Simulation summary

Within r2SCAN, N(O) in BiLa3O in R-3m, No. 166 (1 in 9) is found to have a density of states within about 0.4 eV of the Fermi level of 1.012 states/eV per atom.